DFT results

Calculations on conduction electrons in BaIn₂O₄ (Pnma) with r2SCAN with spin–orbit coupling yield a Seebeck coefficient at 300 K (doping 1e+18 per cm³) of -329 μV/K, a Seebeck coefficient at 300 K (doping 1e+19 per cm³) of -147 μV/K and a Seebeck coefficient at 300 K (doping 1e+20 per cm³) of -44 μV/K.